Simulation summary

Compound & Symmetry & System & Theory & Remark & Result \\
\hline
NbRh₂Pd & P4/mmm & - & DFT (r2SCAN) & - & density of states within about 0.2 eV of the Fermi energy 0.742 states/eV per atom; average electron speed at the Fermi level 3.492 10⁵ m/s; directionally averaged bare plasma frequency 4.775 eV; basal-plane Drude plasma energy ħω_p 4.864 eV; intraband plasma frequency ωp (E ∥ c) 4.591 eV; orientationally averaged ρλ figure of merit 9.914 10⁻¹⁶ Ω m² \\
ZrHfNbN₃ & P3m1 & biaxially strained by -1.5% in the (0001) plane & DFT (r2SCAN) & - & density of states within about 0.2 eV of the Fermi energy 0.333 states/eV per atom; strain energy 7.705 meV per atom; ⟨σ∥⟩ (tension positive) -7.249 GPa \\
B2 CoGa & - & +2% uniaxial strain parallel to [001] & DFT-PBEsol & doubtful: the average over energy may be far from the value at the Fermi level itself, and can even change the other way & density of states within about 0.2 eV of the Fermi energy 0.618 states/eV per atom; average electron speed at the Fermi level 2.840 10⁵ m/s \\
AgCu & P6₃/mmc & in the unit cell of SnCu & DFT (r2SCAN) & - & density of states within about 0.2 eV of the Fermi energy 0.285 states/eV per atom; average electron speed at the Fermi level 8.660 10⁵ m/s \\
B20 PtAl & P213 & -0.8% biaxial strain in the (111) plane & hybrid DFT (HSE06) & - & density of states within about 0.2 eV of the Fermi energy 0.151 states/eV per atom; strain energy 1.911 meV per atom; ⟨σ∥⟩ (tension positive) -2.702 GPa \\
BaPt₅ & P6/mmm & - & HSEsol+SOC & doubtful & density of states within about 0.2 eV of the Fermi energy 0.472 states/eV per atom \\
Mg₃Sc₃Zn₂Al & P6̄2m & - & hybrid DFT (HSE06) & doubtful & density of states within about 0.2 eV of the Fermi energy 0.517 states/eV per atom \\
NiPt₂Pd & P4/mmm & - & r2SCAN+rVV10 & - & density of states within about 0.2 eV of the Fermi energy 0.760 states/eV per atom; average electron speed at the Fermi level 4.978 10⁵ m/s; near-EF spin polarization -35.96 %; largest local magnetic moment (spin contribution) 1.082 Bohr magnetons \\
Pt₂CoAl₃ & P4/mmm & +1.5% uniaxial strain parallel to [110] & DFT (r2SCAN) & - & density of states within about 0.2 eV of the Fermi energy 0.551 states/eV per atom; strain energy 1.790 meV per atom; tension-positive uniaxial stress 2.445 GPa \\
Mg₂Y₃Sc & P4/mmm & -1.5% uniaxial strain parallel to [100] & DFT (r2SCAN) & - & density of states within about 0.2 eV of the Fermi energy 1.314 states/eV per atom; strain energy 0.539 meV per atom; tension-positive uniaxial stress -0.533 GPa \\
BaCd₃S₄ & P4/mmm & at 2 GPa & DFT-PBEsol & - & density of states within about 0.2 eV of the Fermi energy 0.202 states/eV per atom \\
L12 TiAl₃ & Pm3̄m & -0.5% uniaxial strain parallel to [110] & DFT-PBEsol & - & density of states within about 0.2 eV of the Fermi energy 0.591 states/eV per atom; average electron speed at the Fermi level 5.202 10⁵ m/s; strain energy 0.288 meV per atom; tension-positive uniaxial stress -0.994 GPa \\
Zr₂CO & R3̄m & -0.5% uniaxial strain parallel to [0001] & DFT (LDA) & - & density of states within about 0.2 eV of the Fermi energy 0.297 states/eV per atom; average electron speed at the Fermi level 6.696 10⁵ m/s \\
Li₂AuIn & F4̄3m & - & hybrid DFT (HSE06) & - & density of states within about 0.2 eV of the Fermi energy 0.270 states/eV per atom; average electron speed at the Fermi level 12.13 10⁵ m/s \\
CaYSe₂ & P4/mmm & - & DFT (r2SCAN) & - & density of states within about 0.2 eV of the Fermi energy 0.307 states/eV per atom; average electron speed at the Fermi level 7.744 10⁵ m/s; directionally averaged bare plasma frequency 4.667 eV; basal-plane Drude plasma energy ħω_p 4.763 eV; intraband plasma frequency ωp (E ∥ c) 4.470 eV; orientationally averaged ρλ figure of merit 18.75 10⁻¹⁶ Ω m² \\
HfTa₂W₃ & Cmm2 & - & DFT-PBEsol & - & density of states within about 0.2 eV of the Fermi energy 0.894 states/eV per atom; GH 81.56 GPa; VRH Young's modulus 218.5 GPa; directionally averaged bare plasma frequency 5.879 eV; orientationally averaged ρλ figure of merit 8.214 10⁻¹⁶ Ω m²; Poisson's ratio (Voigt–Reuss–Hill average) 0.339 \\
inverse Heusler Mn2NiGa & F-43m & - & r2SCAN-L & - & density of states within about 0.2 eV of the Fermi energy 1.427 states/eV per atom; average electron speed at the Fermi level 1.913 10⁵ m/s; near-EF spin polarization -71.23 %; largest local magnetic moment (spin contribution) 3.501 Bohr magnetons \\
Y₂NBi & P4/nmm & - & hybrid DFT (HSE06) & - & density of states within about 0.2 eV of the Fermi energy 0.039 states/eV per atom \\
anti-CdI2-type Ta₂C & - & - & DFT-PBEsol & - & density of states within about 0.2 eV of the Fermi energy 0.241 states/eV per atom \\
Zn₃Ru & P6₃/mmc & - & DFT (r2SCAN) & - & density of states within about 0.2 eV of the Fermi energy 0.395 states/eV per atom \\
Ta₂VNi & P4/mmm & - & DFT (LDA) & - & density of states within about 0.2 eV of the Fermi energy 1.083 states/eV per atom; average electron speed at the Fermi level 3.158 10⁵ m/s \\
RhPt₂Si & C2/m & - & DFT-PBEsol & - & density of states within about 0.2 eV of the Fermi energy 0.742 states/eV per atom; GH 76.21 GPa; VRH Young's modulus 207.3 GPa; Poisson's ratio (Voigt–Reuss–Hill average) 0.360; polycrystalline longitudinal elastic wave velocity vl 4.758 km/s; vt (polycrystal) 2.223 km/s \\
Ti2WNi & P4/mmm & - & HSEsol & - & density of states within about 0.2 eV of the Fermi energy 0.618 states/eV per atom; average electron speed at the Fermi level 4.726 10⁵ m/s \\
Ba2MnZn2As2O2 & I4/mmm & - & hybrid DFT (HSE06) & - & density of states within about 0.2 eV of the Fermi energy 0.032 states/eV per atom; near-EF spin polarization 53.12 %; largest local magnetic moment (spin contribution) 4.309 Bohr magnetons \\